Compound & Space group & System & Functional & Density of states within about 0.2 eV of the Fermi level [states/eV per atom] \\
\hline
ScAu5 & F-43m & on the lattice of YAu5 & HSEsol & 0.550 \\